Simulation summary

| Crystal | Symmetry | Functional | Result |
|---|---|---|---|
| K3PtO2 | Pnnm | DFT-r2SCAN | average Bader volume of K 21.2 Å^3; average Bader volume of Pt 34.6 Å^3; average Bader volume of O 17.3 Å^3 |
| tetragonal SrMgIn2 | P4/mmm | DFT-r2SCAN | average Bader volume of Sr 21.4 Å^3; average Bader volume of Mg 8.4 Å^3; average Bader volume of In 39.9 Å^3 |
| CuSn4 | P4/mmm | DFT-r2SCAN | average Bader volume of Cu 15.3 Å^3; average Bader volume of Sn 27.3 Å^3 |
| BiCd4O(BO3)3 | Cm | DFT-r2SCAN | average Bader volume of Bi 17.6 Å^3; average Bader volume of Cd 14.4 Å^3; average Bader volume of B 1.6 Å^3; average Bader volume of O 14.0 Å^3 |
| orthorhombic Nb3Pd | Cmmm | DFT-r2SCAN | average Bader volume of Nb 16.8 Å^3; average Bader volume of Pd 17.9 Å^3 |
| monoclinic Ag2TeS | Cm | r2SCAN+rVV10 | average Bader volume of Ag 20.6 Å^3; average Bader volume of Te 29.1 Å^3; average Bader volume of S 22.9 Å^3 |
| C8H8N6O12 | P-1 | r2SCAN+rVV10 | average Bader volume of C 6.7 Å^3; average Bader volume of H 6.0 Å^3; average Bader volume of O 15.9 Å^3; average Bader volume of N 8.2 Å^3 |
| orthorhombic MgFeInO4 | Imma | r2SCAN+U | average Bader volume of Mg 4.6 Å^3; average Bader volume of Fe 9.8 Å^3; average Bader volume of In 11.0 Å^3; average Bader volume of O 13.8 Å^3 |
| C6H6AsBrO3 | P21/c | r2SCAN+rVV10 | average Bader volume of C 11.1 Å^3; average Bader volume of H 4.5 Å^3; average Bader volume of As 9.0 Å^3; average Bader volume of O 17.5 Å^3; average Bader volume of Br 35.1 Å^3 |
| tetragonal CaFeCoSi2 | I-4m2 | DFT-r2SCAN | average Bader volume of Ca 12.4 Å^3; average Bader volume of Fe 14.0 Å^3; average Bader volume of Co 14.7 Å^3; average Bader volume of Si 17.3 Å^3 |
| triclinic C8H8INO4S | P-1 | r2SCAN+rVV10 | average Bader volume of C 10.0 Å^3; average Bader volume of H 5.2 Å^3; average Bader volume of O 16.9 Å^3; average Bader volume of N 12.6 Å^3; average Bader volume of S 5.4 Å^3; average Bader volume of I 44.1 Å^3 |
| orthorhombic Ni5Al3 | Cmmm | DFT-r2SCAN | average Bader volume of Ni 14.9 Å^3; average Bader volume of Al 5.4 Å^3 |
| orthorhombic BaYZn3CoO7 | Cmc2_1 | r2SCAN+U | average Bader volume of Ba 25.3 Å^3; average Bader volume of Y 12.4 Å^3; average Bader volume of Zn 10.6 Å^3; average Bader volume of Co 9.5 Å^3; average Bader volume of O 14.3 Å^3 |
| ScMnZn11 | C2/m | DFT-r2SCAN | average Bader volume of Sc 12.7 Å^3; average Bader volume of Mn 13.1 Å^3; average Bader volume of Zn 15.2 Å^3 |
| hexagonal PuRuSb | P-62m | DFT-r2SCAN | average Bader volume of Pu 20.3 Å^3; average Bader volume of Ru 20.3 Å^3; average Bader volume of Sb 22.9 Å^3 |
| BaCu(PO4)F | P212121 | DFT-r2SCAN | average Bader volume of Ba 23.0 Å^3; average Bader volume of Cu 9.5 Å^3; average Bader volume of P 2.8 Å^3; average Bader volume of O 13.9 Å^3; average Bader volume of F 13.3 Å^3 |